When CrTi2MoO8 (space group Imm2) is calculated with PBE, the ρ_calc is 4.82 g/cm³ and the atomisation energy per atom is 6.29 eV atom⁻¹.
We ran r2SCAN+U on BaPaUO6 (space group P42/mmc) and found that its ρ_calc is 7.20 g/cm³ and its formation energy ΔEcp relative to the most competing phases is 49 meV/atom.
We ran r2SCAN on Mg2VPt3 (space group No. 123) and found that its ρ_calc is 12.50 g/cm³, its atomisation energy per atom is 4.98 eV atom⁻¹ and its total DOS at the Fermi energy is 0.35 per eV per atom.
When CsCr2F6 (space group No. 74) is calculated with r2SCAN+U+rVV10, the ρ_calc is 4.11 g/cm³ and the formation energy ΔEcp relative to the most competing phases is 2 meV/atom.
We ran r2SCAN+U on Ca4Mn4ScO11 (space group No. 1) and found that its ρ_calc is 4.28 g/cm³ and its formation energy ΔEcp relative to the most competing phases is 77 meV/atom.
We ran r2SCAN on RhCu2 (space group No. 164) and found that its ρ_calc is 10.26 g/cm³, its formation energy ΔEcp relative to the most competing phases is 35 meV/atom, its atomisation energy per atom is 4.38 eV atom⁻¹ and its total DOS at the Fermi energy is 0.54 per eV per atom.
When RbWMo2S3 (space group No. 6) is calculated with r2SCAN+rVV10, the ρ_calc is 6.04 g/cm³, the formation energy ΔEcp relative to the most competing phases is 20 meV/atom and the atomisation energy per atom is 5.22 eV atom⁻¹.
When Ba2CrMoO6 (space group I4/mmm) is calculated with r2SCAN+U, the ρ_calc is 6.67 g/cm³.
When Li2CoCrO4 (space group No. 166) is calculated with r2SCAN+U, the ρ_calc is 4.71 g/cm³ and the formation energy ΔEcp relative to the most competing phases is 6 meV/atom.
When LaRhTe (space group No. 62) is calculated with r2SCAN, the ρ_calc is 8.23 g/cm³, the atomisation energy per atom is 5.16 eV atom⁻¹ and the total DOS at the Fermi energy is 0.033 per eV per atom.
In the lab, PbBi2Te2S2 (aleksite, trigonal) shows a density of 7.8 g/cm³ (calculated from X-ray cell). We ran rev-vdW-DF2 on aleksite (PbBi2Te2S2) and found that its ρ_calc is 7.41 g/cm³ and its formation energy ΔEcp relative to the most competing phases is -2 meV/atom.
When LaCu2O4 (space group No. 88) (NSP calculation) is calculated with PBE, the ρ_calc is 6.33 g/cm³, the atomisation energy per atom is 5.01 eV atom⁻¹ and the total DOS at the Fermi energy is 0.69 per eV per atom.
We ran r2SCAN on Ho3Hg (space group No. 82) and found that its ρ_calc is 10.07 g/cm³ and its total DOS at the Fermi energy is 0.93 per eV per atom.
In the lab, BiOF (zavaritskite, P4/nmm) shows a density of 9.21 g/cm³ (calculated from X-ray cell). When BiOF (space group I4mm) is calculated with PBE, the ρ_calc is 8.25 g/cm³, the formation energy ΔEcp relative to the most competing phases is 79 meV/atom and the atomisation energy per atom is 3.99 eV atom⁻¹.
We ran r2SCAN on Cs3CdBr5 (space group No. 140) and found that its ρ_calc is 4.08 g/cm³, its formation energy ΔEcp relative to the most competing phases is 3 meV/atom and its atomisation energy per atom is 2.82 eV atom⁻¹.
When KPtAs (space group No. 194) (NSP calculation) is calculated with r2SCAN, the ρ_calc is 6.59 g/cm³, the atomisation energy per atom is 3.65 eV atom⁻¹ and the total DOS at the Fermi energy is 0.74 per eV per atom.
When BeTe (F-43m) is measured, the density is 5.09 g/cm³ and the cohesive energy is 661 kJ/mol (heats of formation). We ran PBE on zinc-blende beryllium telluride and found that its ρ_calc is 4.99 g/cm³, its formation energy ΔEcp relative to the most competing phases is -362 meV/atom and its atomisation energy per atom is 3.44 eV atom⁻¹.
When ThRhAl (space group No. 62) is calculated with r2SCAN, the ρ_calc is 9.74 g/cm³, the atomisation energy per atom is 5.91 eV atom⁻¹ and the total DOS at the Fermi energy is 0.598 per eV per atom.
When LiBS2O8 (space group No. 5) is calculated with PBE, the ρ_calc is 2.35 g/cm³, the formation energy ΔEcp relative to the most competing phases is 26 meV/atom and the atomisation energy per atom is 4.86 eV atom⁻¹.
When RaOs2O6 (space group No. 63) is calculated with r2SCAN, the ρ_calc is 9.23 g/cm³ and the atomisation energy per atom is 5.49 eV atom⁻¹.
We ran r2SCAN+rVV10 on Pb2MnO4 (space group No. 42) and found that its ρ_calc is 9.59 g/cm³, its formation energy ΔEcp relative to the most competing phases is 78 meV/atom and its atomisation energy per atom is 4.58 eV atom⁻¹.
When Rb2HfS3 (space group No. 193) is calculated with r2SCAN+rVV10, the ρ_calc is 4.45 g/cm³, the formation energy ΔEcp relative to the most competing phases is 54 meV/atom and the atomisation energy per atom is 4.61 eV atom⁻¹.
We ran r2SCAN+rVV10 on mercury(I) oxide (Hg2O) (space group No. 15) and found that its ρ_calc is 11.96 g/cm³, its formation energy ΔEcp relative to the most competing phases is 33 meV/atom and its atomisation energy per atom is 1.71 eV atom⁻¹.
We ran r2SCAN on LiMnNbTe4 (space group No. 82) and found that its ρ_calc is 4.51 g/cm³ and its atomisation energy per atom is 3.39 eV atom⁻¹.